## O-vacancy defect with NH added, near the a-SiO2/a-InGaZnO4 heterointerface, 5.6 Å into the amorphous SiO2 from interface 1
HISS results
remark: one site in one model; not checked against measurements
free-radical NH binding energy (positive for binding), total charge +2 unchanged: 1.30 eV
free-radical NH binding energy (positive for binding), total charge +1 unchanged: 4.21 eV
free-radical NH binding energy (positive for binding), total charge 0 unchanged: 6.68 eV
binding energy relative to an isolated NH radical (positive if bound) with the Fermi level at the valence band maximum of amorphous InGaZnO4: 1.30 eV
NH binding energy referenced to the isolated radical (Fermi level at the center of the amorphous InGaZnO4 bandgap, positive if favorable): 2.02 eV
energy needed to detach the bound NH as a free radical when the Fermi level lies at the conduction band minimum (CBM) of amorphous InGaZnO4: 5.37 eV